Calculated properties

According to PBE+D3(BJ), C2 Pb1 Si1 (P6_3mc, #186) has an electron effective mass m* of 0.29 mₑ.
At the PBEsol level, silver niobium oxide (R-3c, #167) shows an electron effective mass m* of 0.42 mₑ.
At the PBEsol+D3 level, Al3 As1 P2 (Cm, #8) (remark: doubtful) shows an electron effective mass m* of 0.32 mₑ.
According to PBEsol, cubic cesium lead tribromide (Pm-3m, #221) has an electron effective mass m* of 0.19 mₑ.
At the PBE level, Bi1 Li2 Nb1 O6 (R32, #155) (m/n superlattice, m = 2, n = 2) shows an electron effective mass m* of 0.61 mₑ.
At the GLLB-SC level, tin carbide (P6_3mc, #186) shows an electron effective mass m* of 0.07 mₑ.
At the r2SCAN level, O6 Sr2 Ti1 Zr1 (P4/mmm, #123) (m/n superlattice, m = 2, n = 2) shows an electron effective mass m* of 0.71 mₑ.
According to GLLB-SC, Mo1 S3 Se1 W1 (P3m1, #156) (m/n superlattice, m = 1, n = 1) has an electron effective mass m* of 0.65 mₑ.
According to LDA, Bi1 Cl2 O2 Y1 (P4mm, #99) (m/n superlattice, m = 1, n = 1) has an electron effective mass m* of 0.28 mₑ.
At the GLLB-SC level, Cd1 Mg2 S2 Se2 Zn1 (C2/m, #12) (m/n superlattice, m = 2, n = 2) shows an electron effective mass m* of 0.31 mₑ.
According to LAK, Cs1 Lu1 S2 (R-3m, #166) has an electron effective mass m* of 0.46 mₑ.
At the AM05 level, Al2 As1 Ga2 P3 (Pm, #6) (m/n superlattice, m = 2, n = 2) shows an electron effective mass m* of 0.32 mₑ.
According to PBE, Al1 In1 N4 Sc2 (I-4m2, #119) (m/n superlattice, m = 1, n = 1) has an electron effective mass m* of 0.47 mₑ.
According to PBEsol, Al1 As2 Ga1 In2 P2 (Pmm2, #25) (m/n superlattice, m = 1, n = 1) has an electron effective mass m* of 0.06 mₑ.
According to PBEsol+SOC, Al2 Ga1 In1 P4 (P-4m2, #115) (m/n superlattice, m = 1, n = 1) (remark: doubtful) has an electron effective mass m* of 0.32 mₑ.
At the r2SCAN level, O4 Si1 Sn1 (Pmn2_1, #31) shows an electron effective mass m* of 0.32 mₑ.
According to LDA, TaNbN2 (Imm2) (1 + 1 superlattice) has an electron effective mass m* of 0.46 mₑ.
At the PBEsol level, Al1 Cd1 Ga1 S4 (P2, #3) (m/n superlattice, m = 2, n = 2) shows an electron effective mass m* of 0.23 mₑ.
At the PBE+D3 level, LiCuClBr (Pm) (1 + 1 superlattice) shows an electron effective mass m* of 0.29 mₑ.
At the GFN1-xTB (tight binding) level, WMoSe2S2 (P-6m2) (2 + 2 superlattice) (remark: doubtful: it relaxed to a cell whose proportions differ from the given one's by over 8%) shows an electron effective mass m* of 0.83 mₑ.
At the PBE level, Cd2 S1 Se1 Te1 Zn1 (Pmn2_1, #31) (m/n superlattice, m = 2, n = 2) shows an electron effective mass m* of 0.07 mₑ.
At the r2SCAN level, marcasite-type OsAs2 shows an electron effective mass m* of 0.76 mₑ.
According to PBE+D3(BJ), ZrCl4 (P2/c) (remark: doubtful: the k-points may have missed a band edge, or a crossing of bands) has an electron effective mass m* of 3.12 mₑ.
According to LDA, S1 Se2 Te1 Zn4 (P3m1, #156) (m/n superlattice, m = 3, n = 3) has an electron effective mass m* of 0.11 mₑ.
At the PBE level, Ce1 Hf1 O4 (P4/nmm, #129) (m/n superlattice, m = 2, n = 2) (remark: doubtful) shows an electron effective mass m* of 6.22 mₑ.
According to WC, Hf1 O6 Pb2 Zr1 (P4mm, #99) (m/n superlattice, m = 1, n = 1) has an electron effective mass m* of 0.32 mₑ.
According to r2SCAN+rVV10, InAlGaN3 (Pmm2) (1 + 1 superlattice) has an electron effective mass m* of 0.17 mₑ.
At the PBE level, Cd1 Mg1 O4 Zn2 (P3m1, #156) (m/n superlattice, m = 1, n = 1) shows an electron effective mass m* of 0.16 mₑ.
According to PBEsol, WO3 (P4/nmm) (remark: doubtful) has an electron effective mass m* of 0.24 mₑ. Experimentally, WO3 (P21/c) has an electron mass of 0.9 m_e (298 K, approximate value).
According to PBE, Cd1 S2 Zn1 (P-4m2, #115) has an electron effective mass m* of 0.14 mₑ.
According to mBJ, Al4P3As (Amm2) has an electron effective mass m* of 0.35 mₑ.
At the BLYP+D3 level, Mg1 Se2 Zn1 (Pmc2_1, #26) (m/n superlattice, m = 3, n = 3) shows an electron effective mass m* of 0.16 mₑ.